Computed values

a-HfO2/ML-MoS2, Cl on S's site with added H (charge 0; spin moment 2 μB; 0.5 Å into the monolayer MoS2 from the interface; nearest its centre are Cl at 1.3 Å, H at 1.3 Å and O at 1.9 Å) in a stack / PBEsol on HSE06+D3(BJ) geometries (remark: atoms' shifts narrowly missed their lab check; one small model of the interface) / defect-induced S 2p XPS binding energy shift in the initial-state approximation for the one atom of the lower-valued of 2 types located 4.2 Å from the center of the defect: -0.32 eV / defect-induced S 2p XPS binding energy shift in the initial-state approximation for the one atom of the higher-valued of 2 types located 4.2 Å from the center of the defect: -0.25 eV / defect-induced initial-state O 1s core-level shift for one atom 4.3 Å from the defect center: 0.23 eV / defect-induced initial-state S 2p core-level shift for one atom 4.4 Å from the defect center: -0.29 eV / defect-induced initial-state O 1s core-level shift for one atom 4.5 Å from the defect center: 0.16 eV